GFN1-xTB (tight binding) run on Mo₃ReS₅Se₃ (Pm) (remark: doubtful: it relaxed to a cell whose proportions differ from the given one's by over 8%) finished: density of states within about 0.4 eV of the Fermi level = 0.237 states/eV per atom
PBE+D3(BJ) run on AuAlCl4 (C2/m), at 3 GPa finished: calculated band gap = 1.6 eV
r2SCAN run on ordered In₀.₅Ga₀.₅Se, free-standing 2D crystal (remark: doubtful) finished: ionization potential = 6.3 eV
r2SCAN run on Sn3Ge4Si3 (Cm), +1% biaxial strain in the (11-20) plane finished: energy relative to the unstrained cell = 1.894 meV/atom, mean in-plane stress, positive in tension = 1.349 GPa